First-principles data

r²SCAN+rVV10 predicts that the (110) surface of Hg3SeS2 (Cmc21) (ending in Hg2S2 over Hg2SeS and, on the other side, ending in Hg2SeS over Hg2SeS) has an averaged surface energy E_surf of 0.27 J/m2 and a half the trace of the mean surface stress tensor (tensile positive) of 0.0 N/m. r2SCAN gives the (11-20) surface of UFe3B2 (P6/mmm) (ending in UFeB2 over 2 Fe and, on the other side, ending in 2 Fe over UFeB2) an averaged surface energy E_surf of 2.56 J/m2 and a half the trace of the mean surface stress tensor (tensile positive) of 0.9 N/m. r2SCAN predicts that a (111)-oriented L21 ScPd₂In surface (outermost layer a half-occupied layer of Pd, subsurface In and, on the other side, outermost layer a half-occupied layer of Pd, subsurface Sc) has an averaged surface energy E_surf of 1.48 J/m2 and a half the trace of the mean surface stress tensor (tensile positive) of 1.5 N/m. r2SCAN gives a (10-11)-oriented trigonal Ti₆Pb₂O surface (P-3m1) (outermost layer 2 Ti, subsurface 2 Ti and, on the other side, outermost layer Pb, subsurface Ti) an averaged surface energy E_surf of 1.58 J/m2 and a half the trace of the mean surface stress tensor (tensile positive) of 1.3 N/m. r2SCAN gives a (01-12)-oriented rhombohedral SrCa₂LaAu₄ surface (R-3m) (outermost layer 2 Ca, subsurface 2 Au and, on the other side, outermost layer 2 Au, subsurface SrLa) an averaged surface energy E_surf of 0.76 J/m2 and a half the trace of the mean surface stress tensor (tensile positive) of 0.7 N/m. r2SCAN predicts that a (001)-oriented tetragonal YFeCoB₂ surface (I-4m2) (outermost layer B, subsurface FeCo and, on the other side, outermost layer Y, subsurface B) has an averaged surface energy E_surf of 2.05 J/m2 and a half the trace of the mean surface stress tensor (tensile positive) of 0.5 N/m. r2SCAN gives a (101)-oriented tetragonal GdCu₂Si₂ surface (I4/mmm) (outermost layer Gd, subsurface Cu and, on the other side, outermost layer Cu, subsurface Si) an averaged surface energy E_surf of 1.73 J/m2 and a half the trace of the mean surface stress tensor (tensile positive) of 0.8 N/m. r²SCAN+rVV10 gives the (001) surface of Ba2MnScS5 (Cmc21) (ending in Ba over S and, on the other side, ending in S over Ba) an averaged surface energy E_surf of 0.80 J/m2 and a half the trace of the mean surface stress tensor (tensile positive) of 0.6 N/m. r2SCAN predicts that a (11-20)-oriented hexagonal YPdIn surface (P-62m) (outermost layer Y, subsurface 3 Pd and, on the other side, outermost layer 2 Y, subsurface In) has an averaged surface energy E_surf of 1.35 J/m2 and a half the trace of the mean surface stress tensor (tensile positive) of 0.5 N/m. r2SCAN gives the (10-11) surface of Sc4IrZnGa2 (R-3m) (ending in Sc over Ga, Sc and Ir and, on the other side, ending in Zn over Sc) an averaged surface energy E_surf of 1.52 J/m2 and a half the trace of the mean surface stress tensor (tensile positive) of 1.3 N/m. r2SCAN gives the (01-12) surface of Ag3PdF8 (R-3m) (ending in F over 2 Ag and, on the other side, ending in F over 2 F) an averaged surface energy E_surf of 0.49 J/m2 and a half the trace of the mean surface stress tensor (tensile positive) of 0.8 N/m. r2SCAN gives a (111)-oriented tetragonal FeGa₃ surface (P4₂/mnm) (outermost layer 2 Ga, subsurface Fe and, on the other side, outermost layer Ga, subsurface 2 Ga) an averaged surface energy E_surf of 1.39 J/m2 and a half the trace of the mean surface stress tensor (tensile positive) of 1.7 N/m.